First-principles data

[SevenNet-0 (machine-learned potential)] Ba₂MnS₃ in P6̄ (remark: doubtful: it relaxed to a cell whose proportions differ from the given one's by over 8%; without LO-TO splitting): highest phonon wavenumber at q = 0 (without LO–TO splitting) = 383 1/cm
[PBEsol] RbMgBi in P4/nmm (remark: without LO-TO splitting): highest phonon wavenumber at q = 0 (without LO–TO splitting) = 242 1/cm